First-principles data

Pt3Cu (space group Pmmm, No. 47), ε = +2.4% along [001], all other strain components zero by MEAM (force field) -> strain energy 7.400 meV atom⁻¹, longitudinal stress in uniaxial tension (+) or compression (−) 6.564 GPa
Na5LiF6 (space group C2/m), -1% uniaxial strain along [100] by DFT-PBE -> strain energy 0.389 meV atom⁻¹, longitudinal stress in uniaxial tension (+) or compression (−) -0.749 GPa